First-principles data

PbCdSn2Te4 in P2/m / SCAN / computed band-gap energy: 0.0 eV